DFT results

We ran AM05 on SrPtAs2 (Cmcm) and found that its average DOS within approximately ±0.2 eV of the Fermi level is 0.313 states/eV per atom.
We ran r2SCAN+rVV10 on Sc2CoSiGe (C2/m) and found that its average DOS within approximately ±0.2 eV of the Fermi level is 0.577 states/eV per atom.